DFT results

| Compound | System | Theory | Remark | Ga 2p3/2 binding energy (referenced to the vacuum level of the adsorbate-free surface, calibrated to one measured line) [eV] |
|---|---|---|---|---|
| fluorinated β-phase Ga2O3(010) with terminal and bridging F densities of 2.9 and 8.7 per nm² | surface Ga atom (bonded to 2 O and 2 F, and to Cl of the adsorbate; 1.2 Å below the adsorbate-free surface's top heavy atom) beside reacted HfCl4 (split into Cl3Hf (on F and Ga) and Cl (on Ga)), at a coverage of 0.73/nm² | PBEsol ΔSCF on r2SCAN+rVV10 geometries | its lab check passed, but had no case like this; the surface is metastable, as it has a lower form; its calibration, in a metal, may not carry over; other products may be lower | 1124.82 |
| clean GaN(10-10) | surface Ga atom (bonded to 3 N, and to 2 F of the adsorbate; level with the adsorbate-free surface's top heavy atom) beside intact adsorbed MoF6, at a coverage of 1.01/nm² | PBEsol ΔSCF on r2SCAN+rVV10 geometries | its lab check passed, but had no case like this; its calibration, in a metal, may not carry over | 1122.59 |